DFT results

With B2GP-PLYP-D3(BJ)//ωB97X-D3(BJ), we obtain for the gas-phase dissociative ionization e⁻ + MoCp(OH)2 → Mo(OH)2⁺ + Cp + 2 e⁻ (remark: not checked against measurements; a ground state's spin is unsure) a thermodynamic energy threshold E$_{thr}$ at 0 K of 10.62 eV. With PBE0-D3(BJ)//ωB97X-D3(BJ), we obtain for the gas-phase dissociative ionization e⁻ + PGMEA → CH3OCH2CH(CH3)OCO + CH3⁺ + 2 e⁻ (parent molecule: 1-methoxy-2-propyl acetate) a thermodynamic energy threshold E$_{thr}$ at 0 K of 13.92 eV. Calculations on the gas-phase dissociative ionization e⁻ + SiH3(iBu) → SiH2(iBu) + H⁺ + 2 e⁻ with CCSD(T)//ωB97X-D3(BJ) (remark: not checked against measurements) yield a thermodynamic energy threshold E$_{thr}$ at 0 K of 17.52 eV. Calculations on the gas-phase dissociative ionization e⁻ + SnCl3(OSiMe3) → SnCl2(OSiMe3) + Cl⁺ + 2 e⁻ with B2GP-PLYP-D3(BJ)//ωB97X-D3(BJ) (remark: not checked against measurements) yield a thermodynamic energy threshold E$_{thr}$ at 0 K of 16.46 eV.